Calculated properties

bare α-Al2O3(0001), N atom (in NH2; bonded to 2 H, and to Al of the surface) of the adsorbed product of the step NH3 → NH2* + H* (NH3 dissociates at a bond to H), coverage 0.73 per nm² by r²SCAN+rVV10 (remark: the product may have lower forms) -> interatomic distance between bonded N and H atoms 1.01 Å, N–Al(surf) bond length 1.79 Å, vertical distance above the highest heavy atom of the adsorbate-free surface 2.3 Å
α-cristobalite SiO2(101) surface with 4.9 single silanol groups per nm², band of the torsion of OH bonded to Si (mixed with the bend of OH bonded to Hf; one mode per cell) at the reacting site after the step Hf-O-H* + Ti(OMe)4 → Hf-O-Ti(OMe)3* + MeOH (earlier: HfCl4 binds at O-H and loses Cl as HCl, then H2O replaces the grafted group's Cl with OH, releasing HCl (three times)), lateral cell size 1.6 nm² by r²SCAN+rVV10 (remark: the product may have lower forms) -> contrib. of named motion to band 60 %
anatase TiO2 in I41/amd, tetragonal, substitutional Cu on the Ti site, M_tot = 3 μ_B at q = 0, M_tot = 2 μ_B at q = -1 by DD-r²SCAN (remark: the same atoms are lower as another defect; from an extrapolated curve; such values missed their lab check) -> Franck–Condon shift d_FC in charge state 0, from the geometry of charge state -1 1.12 eV, S (q = 0, from the q = -1 geometry) 26
an extra Ag atom in amorphous Ta2O5, charge +2, Fermi level at mid-gap, mean over cells' lowest sites by PBEsol on r²SCAN geometries (remark: not checked against measurements; a learned potential made the glass) -> dissolution energy relative to bulk Ag 1.74 eV, solution energy relative to a free Ag atom -1.34 eV
silicon–hydrogen bond cleavage by the HF2⁻ ion in water for silicon modeled as a SiH(SiH3)(OH)-H cluster, with 3 extra explicit water molecules and 1 M etchant, via an associative route by ωB97M-V/SMD//B3LYP-D4 (remark: this method missed its lab check) -> Gibbs free energy of the reactant complex relative to the separated reactants at 25 °C 19.8 kJ/mol, activation free energy from the separated reactants to the first transition state (Si–F bond formation) at 25 °C 54.3 kJ/mol, G_rel of the intermediate (adduct, 25 °C, separated reactants as reference) 28.7 kJ/mol, ΔG(TS2, Si–H cleavage + H transfer) vs. separated reactants at 25 °C 52.1 kJ/mol, relative free energy of the product complex (PC) at 25 °C, with the sum of the isolated reactants set to zero -85.2 kJ/mol
AlOF in the amorphous phase, ligand transfer F* + SiBr4 → Br* + SiFBr3, which hands Br to a top Al atom (originally bonded to 4 F and 2 O), lateral cell area of 1.39 nm² by transition-state theory on HSE06-D3(BJ)//r²SCAN+rVV10 (remark: r2SCAN+rVV10 missed its lab check on barriers; a lower path may exist; one site of one small amorphous model; the barrier may be largely the molecule's release from another site; the starting site has a lower form) -> log10 of the reaction rate per free site (s⁻¹) from the gas at 1 Torr and 150 °C -8.5, log10 of the reaction rate per free site (s⁻¹) from the gas at 1 Torr and 250 °C -6.9, log10 of the reaction rate per free site (s⁻¹) from the gas at 1 Torr and 350 °C -5.8, log10 k_ads→TS (s⁻¹) at 150 °C, adsorbed state as reactant -4.9, log10 k_ads→TS (s⁻¹) at 250 °C, adsorbed state as reactant -1.7, log10 k_ads→TS (s⁻¹) at 350 °C, adsorbed state as reactant 0.5
zincblende GaP, substitutional Pd on the Ga site, M_tot = 2 μ_B at q = +1, M_tot = 3 μ_B at q = 0 by HISS (remark: the spin is unsure; this method missed its lab check) -> ε(0/+) − E_v 0.14 eV, E_c − ε(0/+) 2.40 eV
monoclinic ZrO2, substitutional In on the Zr site, charge 0, spin 1/2, about C1 symmetry, nucleus: O with 2 Zr at 2.04 to 2.11 Å and 1 In at 2.10 Å, 2.72 Å from the atom with the most spin by HSE06 (remark: a lower, rearranged state exists) -> smallest-magnitude principal value of the ¹⁷O hyperfine tensor -0.81 MHz, ¹⁷O HFC principal value A_ii (second largest in magnitude) -0.89 MHz, oxygen-17 hyperfine interaction tensor eigenvalue farthest from zero -16.5 MHz, core spin-polarisation contribution to A_iso(¹⁷O) 4.28 MHz
beta-Si3N4, interstitial Al atom, in the q = +3 charge state by r²SCAN + T-matrix (remark: not checked against measurements; the defect's scattering is probably a little low; a charged defect's resonance can depend on the cell's size; this method makes the pure crystal's conductivity far too high) -> lowest phonon scattering resonance frequency (sharp or broad) from phase-shift analysis 4.0 THz
In-Zn-O in the amorphous phase (In:Zn at. ratio 1:1), O atom (bonded to 3 In and 1 Zn; to 3 In without the defect; 2.74 Å from the defect) at interstitial H (charge -1; as H on metal; nearest metals In at 1.8 Å, In at 2.7 Å, Zn at 2.9 Å, In at 2.9 Å and Zn at 3.5 Å) by HSE06 on r²SCAN geometries (remark: such values missed their lab check; a learned potential made the glass; the structure isn't a minimum in HSE06; usually not the lowest form at this charge) -> oxygen-17 quadrupolar coupling C_Q 4.77 MHz
amorphous In-Zn oxide (In:Zn = 1:3), O atom (bonded to 3 In and 1 Zn at 2.03 to 2.27 Å), defect-free, quenched sample 5 by r2SCAN (remark: such values missed their lab check; a learned potential made the glass) -> oxygen-17 quadrupolar coupling C_Q 1.63 MHz, EFG asymmetry parameter η 0.20
bixbyite Y2O3, complex of substitutional F on the O site and substitutional Hf on the Y site, charge -2, spin 1, on the Y site with 6 O at a mean 2.28 Å, about C1 symmetry, nucleus: Y with 5 O at 2.23 to 2.38 Å, with the most spin by HSE06 (remark: hardly checked against measurements for such a metal; the orbital term is left out, and may be large; the isotropic part lacks core polarization) -> isotropic hyperfine constant a of yttrium-89 -22.1 MHz, ⁸⁹Y uniaxial hyperfine constant (A∥ − a_iso)/2 -1.92 MHz
an O vacancy near the interface of SiO2 on relaxed Si0.25Ge0.75(001), 2.9 Å into the amorphous SiO2 from interface 2, at a site bonded to 2 Si, Fermi level at the VBM of Si0.25Ge0.75, against O2 molecules by r2SCAN (remark: one site in one model; not checked against measurements) -> defect formation energy in charge state +2 8.96 eV, defect formation energy in charge state +1 8.37 eV, defect formation energy in charge state 0 5.17 eV
gaseous SiH2(OMe)2, name: dimethoxysilane by binary-encounter-Bethe (BEB) theory on G0W0 levels//ωB97X-D3(BJ) (remark: not checked against measurements) -> electron ionization (EI) cross-section peak energy 80 eV
Ru(0001) (clean), band of the C-C stretch of CH bonded to two C and Ru (mixed with the skeletal bend at Ru bonded to two C and 9 Ru; bend of CH bonded to two C and Ru; the 3rd highest in wavenumber of 4 such; one mode per cell) at the reacting site after the step C5H5* → C5H4* + H* (earlier: Cp is adsorbed alone), lateral cell size 1.0 nm² by rev-vdW-DF2 (remark: the product may have lower forms) -> average length of the stretching bonds 1.467 Å
AlN(10-10) fully covered with Al–NH2 and N–H groups (one adsorbate per top-layer Al or N), band of the Al-N stretch of NH2 bonded to Al (2 modes per cell) at the reacting site before the step N-H* + SiMe3(NMe2) → N-SiMe3* + HNMe2, lateral cell size 0.9 nm² by rev-vdW-DF2 -> average length of the stretching bonds 1.844 Å
reaction Ir(MeCp)(cod)* → Ir(cod)* + (MeCp)* on Ir(211) precovered with 1.1 (MeCp) per nm², 1.82 nm² cell, cod: 1,5-cyclooctadiene by optB88-vdW//rev-vdW-DF2 (remark: the same calculation in rev-vdW-DF2 missed its lab check on clean surfaces' barriers) -> energy of the activated complex relative to the reactant in the gas phase -3.40 eV
bixbyite In2O3 in Ia-3, cubic, complex of substitutional Zn on the In site and substitutional Zn on the In site, charge -1, spin 1/2, on the In site with 6 O at a mean 2.18 Å and the In site with 6 O at a mean 2.19 Å, about C1 symmetry, nucleus: O with 1 Zn at 2.07 Å and 2 In at 2.25 Å, with the most spin by r²SCAN on HSE06 geometries (remark: this charge is never the stable one; in a test radical the isotropic part was over 25% off the all-electron value) -> isotropic ¹⁷O hyperfine constant A_iso -75.0 MHz, electron–nuclear dipolar coupling constant T for ¹⁷O (A∥ = A_iso + 2T) -93.8 MHz
wurtzite-structure ZnO with 8.33% of its cation sites occupied by Cd, (0001) layer under equibiaxial strain of +3%, one Zn44Cd4O48 special quasi-random cell, domain-wall-free polarity inversion through the h-BN-like layered structure by r²SCAN+rVV10 (remark: this method missed its lab check; real films switch at far lower fields) -> forward intrinsic coercive field (maximum-slope estimate from the switching path) 14.7 MV/cm, intrinsic coercive field from max. dE/dP along the path, backward switching 14.7 MV/cm
monoclinic Ga2O3, substitutional Be on the Ga site, Ga site with O coordination number 4 and average bond distance 1.84 Å, supercell moment 2 μB for charge +1, 1 μB for charge 0 by HSE06 (remark: the same atoms are lower as another defect) -> ε(0/+) − E_v 0.56 eV, E_c − ε(0/+) 3.64 eV
rhombohedral BaTiO3 in R3m, rhombohedral, substitutional Zn on the Ti site by HSE06 (remark: the host's gap is unsure) -> E_c − ε(0/+) 3.65 eV, ε(2-/0) − E_v 0.96 eV, E_c − ε(2-/0) 3.20 eV
gas-phase ligand-exchange reaction MoH3Cl2 + AlH3 → MoH4Cl + AlH2Cl by ωB97M-V//ωB97X-D3(BJ) (remark: not checked against measurements) -> H(products) − H(reactants) at 298 K -11.7 kJ/mol, reaction Gibbs energy Δ_rG at 100 °C and 1 bar -17.1 kJ/mol, reaction Gibbs energy Δ_rG at 200 °C and 1 bar -18.8 kJ/mol, reaction Gibbs energy Δ_rG at 300 °C and 1 bar -20.6 kJ/mol, reaction Gibbs energy Δ_rG at 400 °C and 1 bar -22.3 kJ/mol
gas-phase proton-transfer reaction Zr(NH2)3Cl + NH3 → Zr(NH2)4 + HCl by collision-limit rate theory on PW6B95-D3(BJ)//ωB97X-D3(BJ) (remark: the same calculation in ωB97M-V missed its lab check on rates; no saddle was found, and the real rate may be far lower) -> base-10 logarithm of an upper limit to the limiting high-pressure rate constant k_∞ in cm³ molecule⁻¹ s⁻¹ at 100 °C -25.4, base-10 logarithm of an upper limit to the limiting high-pressure rate constant k_∞ in cm³ molecule⁻¹ s⁻¹ at 200 °C -21.9, base-10 logarithm of an upper limit to the limiting high-pressure rate constant k_∞ in cm³ molecule⁻¹ s⁻¹ at 300 °C -19.6, base-10 logarithm of an upper limit to the limiting high-pressure rate constant k_∞ in cm³ molecule⁻¹ s⁻¹ at 400 °C -17.9
a shorted capacitor of wurtzite AlN (0001) between Ru(0001) electrodes, 8 cation planes thick, hcp Ru strained to fit the film, abrupt single-domain model, with 1/3 N added for each outermost cation at its top interface, polarized away from the top interface, planes counted from the interface that the polarization points away from by r²SCAN+rVV10 (remark: not checked against measurements) -> Fermi-level density of states of cation layer 7 0.0036 per eV per cation, Fermi-level density of states of cation layer 8 0.013 per eV per cation
AlAs (space group F-43m) doped with 6.8×10²⁰ cm⁻³ Be occupying 3.12% of the Al sublattice, periodically repeated neutral dopants, lattice constants fixed at the undoped r2SCAN values, no SOC by TASK on r²SCAN geometries (remark: not checked against measurements) -> ΔE_VBM (doped minus undoped, host cores aligned) 0.096 eV, Bloch spectral weight of the VB edge 98 %, VBM weight on Be 0.8 %, CBM energy of the doped crystal relative to the pristine CBM, after alignment at the host cores 0.074 eV, Bloch character retained by the conduction band edge 100 %, projection of the CBM state onto Be 0.8 %
Ta4N5 in I4/m, tetragonal, F hopping between interstitial positions, migration through the N site with F kicking out its occupant, in the [001] direction of maximum diffusivity by r²SCAN + harmonic transition-state theory (remark: not checked against measurements; the barrier for three-dimensional diffusion is at rougher settings; one hop wasn't confirmed by a DFT saddle, so a barrier may be higher; most of the impurity would be trapped at vacancies, so a measured diffusivity would be lower) -> log₁₀[D(100 °C)/(m² s⁻¹)] -45.4, log₁₀[D(400 °C)/(m² s⁻¹)] -27.9, log₁₀[D(800 °C)/(m² s⁻¹)] -19.8, activation energy for diffusion from the Arrhenius slope at 400 °C 2.91 eV, log10 of the diffusion pre-exponential factor D_0 (m²/s) at 400 °C -6.1
OH-terminated m-HfO2(-111) (terminal OH: 2.3 nm⁻², bridging OH: 2.3 nm⁻²), surface O atom (bonded to 2 Hf, and to Cu of the adsorbate; 0.7 Å below the adsorbate-free surface's top heavy atom) beside the adsorbed product of the step O-H* + Cu(hfac)(vtms) → O-Cu(vtms)* + Hhfac (vtms = vinyltrimethylsilane), at a coverage of 0.76/nm² by r²SCAN on r²SCAN+rVV10 geometries (remark: the product may have lower forms; less sure, as electrons probably drifted into a level that the hole pulls down) -> Bader charge of O with the core hole (hole charge included) -0.77 e
non-crystalline SiOₓ of composition x = 1.75 (Si40O70 cell), reaction Si-Si + HBr → Si-Br + H-Si of one molecule with one Si-Si bond, one bond (d = 2.3 Å) picked for its low-lying product, attacked Si with 3 O and 1 Si neighbours, leaving Si with 3 O and 1 Si neighbours at 110°, 110°, 111° to the bond by r²SCAN+rVV10 (remark: this method missed its lab check on reaction energies; the glass is a bond-switching model) -> reaction energy relative to the gas-phase molecule and the pristine glass (negative = exothermic) -0.75 eV
ZnInGaO4 in R3m, rhombohedral, substitutional Sb on the Zn site, ordered cell, 1 × 10²⁰ defects per cm³, each with charge +2 and 1 unpaired spin, no phonon scattering by free carriers by PBEsol (partly with r²SCAN force constants) + T-matrix and Boltzmann transport (remark: the same calculation in r2SCAN missed its lab check on dopants that give free carriers; the defect's scattering is probably a little low; leaves out scattering by the defect's spin or reorientation; the real, disordered material conducts heat much less well) -> mean inverse phonon lifetime at 0.5 THz from defect-induced force-constant changes alone 0.091 ns⁻¹, mean inverse phonon lifetime at 1 THz from defect-induced force-constant changes alone 1.8 ns⁻¹, mean inverse phonon lifetime at 1.5 THz from defect-induced force-constant changes alone 15 ns⁻¹, mean inverse phonon lifetime at 2 THz from defect-induced force-constant changes alone 64 ns⁻¹, mean inverse phonon lifetime at 3 THz from defect-induced force-constant changes alone 77 ns⁻¹, mean inverse phonon lifetime at 4 THz from defect-induced force-constant changes alone 57 ns⁻¹
hydroxylated hexagonal La2O3(0001), with 10.0 OH per nm², etch step *La + *OH + HF(g) → *La-F + H2O(g) (HF turning OH into H2O), 1.20 nm² cell by HSE06-D3(BJ)//r²SCAN+rVV10 (remark: not checked against measurements; the surface has many forms, and lower ones may exist; the surface is metastable, as it has a lower form) -> adsorption energy ΔE_ads of the unreacted species (more negative = more strongly bound) -1.06 eV, E(separated products) − E(separated reactants) -0.69 eV, net energy change from separated reactants to separated products at the best site located -0.87 eV, reaction energy ΔE_r (free reactants to adsorbed products, desorption excluded) -1.31 eV
Al(CH3)2Cl* → Al(CH3)Cl* + CH3* over NiAl(110) terminated by Al and Ni, acac precoverage 2.4 nm⁻², 1.64 nm² cell, acac: acetylacetonate by r²SCAN+rVV10//rev-vdW-DF2 (remark: the same calculation in rev-vdW-DF2 missed its lab check on clean surfaces' barriers; the saddle has no imaginary mode on a rigid slab) -> energy barrier for the surface reaction from the adsorbed initial state 0.52 eV, energy of the activated complex relative to the reactant in the gas phase -0.72 eV
Ga-Zn-O in the amorphous phase (Ga:Zn at. ratio 1:1), O atom (bonded to 2 Ga; 1.59 Å from the defect) at interstitial H (charge -1; as a hydroxyl; nearest metals Zn at 2.5 Å, Ga at 2.5 Å, Zn at 2.5 Å, Ga at 2.6 Å and Ga at 3.0 Å) by HSE06 on r²SCAN geometries (remark: such values missed their lab check; a learned potential made the glass; metals trap two of the electrons; includes a lasting rearrangement of the glass) -> oxygen-17 quadrupolar coupling C_Q -5.56 MHz